First-principles data

With HSE06, we obtain for a thin film exposing the (0001) face of NbNi3 (about 13 Å thick, with V for the outermost Nb) (remark: doubtful) a WF of 4.47 eV.
With MACE-MPA-0+D3(BJ) (machine-learned potential), we obtain for ordered ReS0.5Se0.5Te in P-1 a K_0 of 81 GPa.
Calculations on Ga substituting for Cd in chalcopyrite CdSiAs2 in I-42d (10% Ga) with r2SCAN+D3(BJ)-ATM yield a calculated widest DOS gap near the Fermi level E_F of 0.888 eV and a calculated energy gap between occupied and unoccupied states of 0.000 eV. As measured, undoped CdSiAs2 (I-42d) has a band gap of 1.6 eV.
With HSE12s, we obtain for La4YGa5 in P4/mmm an electronic density of states near the Fermi level (within about 0.2 eV) of 0.379 states/eV per atom.
With HSE06, we obtain for Sb substituting for Si in Cu2ZnSiS4 in Pc (1 in 4) a calculated widest DOS gap near the Fermi level E_F of 1.290 eV, a calculated energy gap between occupied and unoccupied states of 0.678 eV, a net magnetic moment of the simulation cell (spin only) of 1 μB and a maximum spin magnetic moment on a single atom of 0.152 μB. Experimentally, undoped Cu2ZnSiS4 (α, orthorhombic) has a band gap of 3.25 eV.
With PBEsol, we obtain for a neutral Sb-on-In antisite (site 3 of 3) in In3AlPSb3 in Pmm2 (32-atom cell) a calculated energy gap between occupied and unoccupied states of 0.000 eV.
With HSE06, we obtain for ordered ZnP0.5Sb1.5 in Cmc21 (remark: doubtful: it includes the strain energy of another functional's geometry) a formation enthalpy of 0.02 eV/atom.
Calculations on LiCl in P63/mmc with HSE06 yield a calculated widest DOS gap near the Fermi level E_F of 7.827 eV and a calculated energy gap between occupied and unoccupied states of 7.827 eV. Experiment gives LiCl (NaCl structure, Fm-3m) a band gap of 9.4 eV.
With HISS, we obtain for BaCu2InS4 in I-42m an electronic density of states near the Fermi level (within about 0.4 eV) of 0.274 states/eV per atom.
With PBEsol, we obtain for the (110) surface of half-Heusler ErNiSb in F-43m (6.6 Å film) a WF of 3.71 eV.
With r²SCAN, we obtain for Sc2In3AlN6 in P2/m an a of 5.546 Å, a b-axis length of 3.199 Å and a c-axis length of 7.830 Å.
Calculations on WCr3Al2C2 in P3m1 with PBEsol (remark: without LO-TO splitting) yield a maximum zone-center phonon frequency (no LO-TO splitting) of 707 cm-1.